monoclinic ZrO₂, N incorporated on the O sublattice adjacent to Ti incorporated on the Zr sublattice (N(O)–Ti(Zr)), q = +3, 3-fold coordinated O site, host O–Zr bond lengths 2.05–2.16 Å; r2SCAN; Bader effective charge of an individual Zr atom at a distance of 3.0 Å from the defect center 2.64 e; O Bader charge averaged over 2 atoms located 3.2 Å from the center of the defect -1.31 e; Bader effective charge of an individual O atom at a distance of 3.3 Å from the defect center -1.33 e; Bader effective charge of an individual Zr atom at a distance of 3.3 Å from the defect center 2.65 e; 2-atom average QTAIM charge for the lower-valued of 2 kinds of O site 3.4 Å from the defect centre -1.33 e; O QTAIM charge (single atom, 3.4 Å from the defect centre, higher-valued of 2 site types there) -1.29 e
an extra Zr atom in amorphous Ti38B25N37, relaxed from the largest voids, mean over sites; r2SCAN (remark: a learned potential made the glass); net atomic charge of Zr from Bader analysis, saddle point of the easiest hop 1.93 e; atomic volume of Zr from Bader analysis, saddle point of the easiest hop 12.7 Å³; μ(Zr) at the saddle point, lowest-barrier hop 0 μ_B; nearest-neighbor distance of Zr at the saddle point of the lowest-barrier hop 2.14 Å
bixbyite Y₂O₃, Al incorporated on the Y sublattice adjacent to Zr incorporated on the Y sublattice (Al(Y)–Zr(Y)), charge -1, on the Y site with 6 O at 2.25 to 2.33 Å, atom: Zr with 6 O at 2.01 to 2.23 Å, part of the defect; r2SCAN; net Bader charge on Zr in the ground state 2.60 e
Zr at an Ti site in a-TiSi, mean of the per-site values; r2SCAN (remark: a learned potential made the glass); q_Bader(Zr) 1.22 e; atomic volume of Zr from Bader analysis 14.7 Å³; magnetic moment of Zr 0 μ_B; d_NN of Zr 2.67 Å
an extra Zr atom in amorphous W4N, relaxed from the largest voids, mean over sites; r2SCAN (remark: a learned potential made the glass); Q_B(Zr), relaxed site 1.52 e; atomic volume of Zr at its relaxed site from Bader analysis 12.5 Å³; magnetic moment of Zr at rest (not at a saddle point) 0 μ_B; distance from Zr to its nearest neighbor at rest 2.32 Å
Mo (Im-3m), cleavage through a sheet of Zr on Mo sites in the (100) plane, 2.52 Zr per nm² or 1 per 4 primitive cells of the plane, neutral cell, cut between atomic planes 1.58 Å apart, with Zr on the relaxed surface after cleaving; r2SCAN (remark: r2SCAN probably overstates the clean faces' magnetism); Zr Bader charge 1.02 e; closest Zr-Mo contact 2.886 Å; height of zirconium relative to the outermost substrate atom 0.40 Å
one Zr atom on a free-standing 1H-MoSe₂ monolayer with an Se tetravacancy, two adjacent sites vacant in both the top and bottom faces, at its landing site; r2SCAN+rVV10; q_Bader(Zr) 1.39 e; μ_Zr (Hirshfeld) 0.00 μ_B; net spin magnetization 0.0 μ_B; shortest zirconium–molybdenum distance 2.65 Å; shortest zirconium–selenium distance 2.65 Å
MoC (P6̄m2, No. 187), Zr incorporated on the Mo sublattice (Zr(Mo)); r2SCAN; Zr Bader charge 1.82 e; local magnetic moment on Zr 0 μ_B; defect relaxation volume 5.4 Å³; closest Zr-C contact 2.28 Å; closest Zr-Mo contact 2.83 Å
isolated Zr atom on defective free-standing ML 1T-HfSe₂ (one V_Se, upper Se sublayer), adsorbed from above; r2SCAN+rVV10; q_Bader(Zr) 0.74 e; μ_Zr (Hirshfeld) 1.06 μ_B; net spin magnetization 2 μ_B; shortest zirconium–selenium distance 2.66 Å; shortest zirconium–hafnium distance 2.95 Å
one zirconium atom on free-standing monolayer 1H-WS₂ with a vacancy of one tungsten and all its six sulfur neighbours, at its landing site; r2SCAN+rVV10; q_Bader(Zr) 1.40 e; μ_Zr (Hirshfeld) 0.13 μ_B; net spin magnetization 2 μ_B; shortest zirconium–tungsten distance 3.10 Å
HfZrO₄ (Pc, No. 7), La incorporated on the Zr sublattice adjacent to a H interstitial defect (La(Zr)–Hᵢ), polar orthorhombic phase, Hf and Zr in alternate (001) planes, charge -2, atom: Zr with 7 O at 2.10 to 2.34 Å and 1 H at 2.12 Å, 2.1 Å from the defect; r2SCAN; net Bader charge on Zr in the ground state 2.61 e; Zr Bader charge variation ΔQ with respect to the perfect lattice -0.06 e